First-principles data

rearranged hydroxyl-terminated (OH) hexagonal La2O3(0001) slab after HCl adsorption at 1.7 molecules nm⁻², reaction HCl(g) → HCl(surface, split or whole), periodic surface cell, 1.20 nm² in area | r²SCAN+rVV10 (remark: not checked against measurements; a rebuilt layer, which a real surface needn't reach) | mean energy of reaction for building up this coverage from zero -2.37 eV | average reaction energy from 0.8 per nm² to this coverage -2.26 eV
Ru atom inserted into amorphous Ru72B28, initially placed in the largest voids and relaxed, averaged over sites | DFT-r2SCAN (remark: not checked against measurements; a learned potential made the glass; other atoms move most in some hops; a lower path may be missing) | transition-state solution energy for the easiest hop, relative to bulk ruthenium 2.61 eV
reaction C2H2* → 2 CH* on Ir(111) precovered with 7.8 CH per nm², slab area 1.03 × 10⁻¹⁴ cm² per cell | optB88-vdW//rev-vdW-DF2 (remark: the same calculation in rev-vdW-DF2 missed its lab check on clean surfaces' barriers; the barrier may be too high, as the path starts above the reactants' lowest state; any barrier to entering the layer is left out) | apparent activation energy relative to the gas-phase reactant -0.82 eV
Br-covered TiN(100) at a coverage of 16.8 Br atoms/nm², starting from the clean surface, periodic surface cell, 0.71 nm² in area | r²SCAN+rVV10 (remark: a rebuilt layer, which a real surface needn't reach; the slab may be too thin) | mean Bader charge on the unmodified surface, lifted Ti bonded to 4 added Br 1.84 e | ⟨q_Bader⟩ after modification, lifted surface Ti bonded to 4 added Br 1.98 e | ⟨d(Ti–N)⟩ before modification (unbroken back bonds, lifted surface Ti bound to 4 added Br) 2.117 Å | avg. Ti–N backbond length, post-modification (intact bonds only, raised surface Ti with 4 added Br attached) 1.888 Å
adsorbate-free Ru (0001) facet, surface Ru atom (bonded to H and 9 Ru, and to Si of the adsorbate; 0.1 Å above the adsorbate-free surface's top heavy atom) beside reacted SiHCl3 (split into Cl2Si (on Ru), H (on Ru) and Cl (on Ru)), adsorbed at an areal density of 0.99/nm² | RPBE ΔSCF on r²SCAN+rVV10 geometries (remark: its lab check passed, but had no case like this; other products may be lower) | binding energy Eb of the ruthenium 3d5/2 level with respect to the Fermi energy after calibration to one experimental line 279.66 eV | ruthenium 3d5/2 core-electron binding energy shift (ΔCEBE) from the same level in the substrate -0.34 eV
adsorbate-free Mo (110) facet, surface Mo atom (bonded to 10 Mo, and to W and Cl of the adsorbate; level with the adsorbate-free surface's top heavy atom; one of 3 alike) beside the adsorbed product of the step WCl4* → WCl3* + Cl* (earlier: WCl5 dissociates at its bond to Cl), adsorbed at an areal density of 0.89/nm² | r²SCAN on r²SCAN+rVV10 geometries (remark: the product may have lower forms) | Bader charge on Mo in the ground state 0.17 e | Bader charge of Mo with the core hole (hole charge included) -0.30 e | max–min spread in initial-state Mo 3d5/2 chemical shifts among like atoms 0.22 eV
gas-phase dissociation Ir(acac)3 → Ir(acac)2 + acac, acac: acetylacetonato | B2GP-PLYP-D3(BJ)//ωB97X-D3(BJ) (remark: not checked against measurements) | dissociation energy at 0 K 3.47 eV
gas-phase dissociative ionization e⁻ + tBuOH → (CH3)2COH + CH3⁺ + 2 e⁻, parent molecule: tert-butanol | r²SCAN-D4//ωB97X-D3(BJ) | Eth (thermochemical, 0 K) 13.35 eV
c-elemental silicon, Bi–Cl defect pair (Bi(Si)–Cl(i)), charge state 0, C1 symmetry, close to Cs | RPBE at r²SCAN's lattice (remark: may depend on the cell's size and k-points) | Cl–Si bond length at the defect 2.122 Å
quartz (silicon(IV) oxide) (P3221, No. 154), Hf–H defect pair (Hf(Si)–H(i)), N↑ − N↓ equivalent to 1 μB at q = 0 and 0 μB at q = -1, higher-lying local minimum at q = 0 | HISS (remark: one charge is never the lowest (negative U); one vibration describes it poorly; such values missed their lab check) | S (q = 0, from the q = -1 geometry) 74 | effective phonon energy at charge 0, 0/-1 configuration coordinate 28 meV | S (q = -1, from the q = 0 geometry) 57 | effective phonon energy at charge -1, 0/-1 configuration coordinate 55 meV | emission linewidth at 0 K for electron capture by the 0 charge state 0.60 eV | emission linewidth at 0 K for hole capture by the -1 charge state 0.68 eV
aqueous [In(C3H4N2)2(H2O)4]³⁺ ion, octahedral, singlet, ligand bound by 2 ring N, protonated at ring N ×2; ligand, in any protonation state: imidazole | B3LYP-D4/C-PCM with no outer waters | O–H bond length for the most positively charged H 0.973 Å | zero-point energy 648.5 kJ/mol | coordination number of the In center 6
monoclinic hafnium(IV) oxide (P21/c, No. 14), Si–Cu defect pair (Si(Hf)–Cu(i)), lowest-energy configuration for each charge state | DFT-HSE06 (remark: not checked against measurements) | ΔE_form at ε_vol = -1.5% (hydrostatic), q = +1, EF at VBM -27 meV | ΔE_form at ε_vol = +1.5% (hydrostatic), q = +1, EF at VBM 11 meV | ΔE_form (-2% biaxial strain, (001) plane, q = +1, EF at VBM) -433 meV | ΔE_form (+2% biaxial strain, (001) plane, q = +1, EF at VBM) 294 meV | strain-induced shift in formation energy for charge state q = +1 with EF at the valence band maximum, uniaxial stress along [100], ε = -1% -86 meV | strain-induced shift in formation energy for charge state q = +1 with EF at the valence band maximum, uniaxial stress along [100], ε = +1% 87 meV